Formula, Space group, System, Theory, Remark, Computed photodiode band gap [eV]
Ba3OTe2, Pnma, -, "HSE06, with r2SCAN's spin-orbit correction", -, 2.34
InTeBr, P21/c, -, "HSE06, with r2SCAN's spin-orbit correction", -, 2.37
GaSc₃O₆, "R-3, No. 148", -, "HSE06, with r2SCAN's spin-orbit correction", -, 6.26
GaDy₃O₆, "Cmc2₁, No. 36", -, "HSE06, without spin-orbit coupling", 4f levels left out, 5.33
Ge3Ir2Te3, R-3, -, "HSE06, with r2SCAN's spin-orbit correction", -, 1.24
SnSr₂O₄, "P4₂/ncm, No. 138", -, "HSE06, with r2SCAN's spin-orbit correction", -, 4.57
Na2Zn2O3, P21/c, -, "HSE06, without spin-orbit coupling", -, 2.70
ThSr₂O₄, "Pbam, No. 55", -, "HSE06, with r2SCAN's spin-orbit correction", -, 4.72
ZnMg₃S₄, "Pmn2₁, No. 31", "wavelength: 355, thickness: 2000, diameter: 50, bias: 3, gap: HSE06, bands: semilocal", "HSE06, without spin-orbit coupling", -, 4.25
NbSe₂Cl₂, "P-1, No. 2", -, "HSE06, with r2SCAN's spin-orbit correction", -, 1.87
HfRb₂S₃, "Pnma, No. 62", -, "HSE06, with r2SCAN's spin-orbit correction", -, 2.90
monazite-type CaSO₄, -, -, "HSE06, without spin-orbit coupling", -, 8.21
scheelite-type MoBaO₄, -, -, "HSE06, with r2SCAN's spin-orbit correction", -, 5.58
Sm₂Ge₂O₇, "C2/m, No. 12", "wavelength: 193, thickness: 2000, diameter: 50, bias: 4.5, gap: HSE06, bands: semilocal, shift: -1.5", "HSE06, with a shift set by hand", with an input set by hand; 4f levels left out, 4.23
ZnMg₂Te₃, "Cc, No. 9", -, "HSE06, with r2SCAN's spin-orbit correction", -, 2.68
ZrCaN₂, "R-3m, No. 166", -, "HSE06, with r2SCAN's spin-orbit correction", -, 1.38
Ca₅PN₅, "Pbcm, No. 57", -, "HSE06, without spin-orbit coupling", -, 2.94
Ba₃Sb₂S₇, "C2/c, No. 15", "wavelength: 200, thickness: 2000, diameter: 50, bias: 3, gap: HSE06, bands: semilocal", "HSE06, with r2SCAN's spin-orbit correction", -, 2.76
Hf₂Ba₃O₇, "I4/mmm, No. 139", -, "HSE06, with r2SCAN's spin-orbit correction", -, 5.14
Ca2SnO4, Pbam, "wavelength: 193, thickness: 2000, diameter: 50, bias: 3, gap: HSE06, bands: semilocal, shift: 1.24", "HSE06, with r2SCAN's spin-orbit correction and a shift set by hand", with an input set by hand, 5.74
AlSiCN, "Pca2₁, No. 29", "wavelength: 405, thickness: 400, diameter: 20, bias: 0.8, gap: HSE06, bands: semilocal", "HSE06, without spin-orbit coupling", -, 4.30
scheelite-type HfGeO₄, -, -, "HSE06, with r2SCAN's spin-orbit correction", -, 6.23
Sr2PbO4, Pbam, -, "HSE06, with r2SCAN's spin-orbit correction", -, 2.64
SiSe, Cmc21, -, "HSE06, with r2SCAN's spin-orbit correction", -, 1.00